Simulation summary

Q: What does transition-state theory on optB88-vdW//r²SCAN+rVV10 give for the reaction Mo(CO)6 → MoC6O6(NH2)* (in which the surface's Si-N bond parts, with what it took from the surface in brackets) at a full inhibitor layer of butanoic acid (bound by nPrCOOH + NH2* → C4H7O2* + NH3; 4.3 per nm²), less one molecule per cell, on amorphous Si3N4, surface groups: 4.3 NH2/nm² + 4.3 NH/nm² (1.16 nm² cell, gas at 10 Pa) (remark: not checked against measurements; its edge-sharing tetrahedra may be unusually reactive; one patch of a glass that a learned potential made; the slab has a lower form; with estimated vibrations)?
A: The log10 k_fwd (k_fwd in s⁻¹, adsorbed reactant) at 250 °C is -5.6.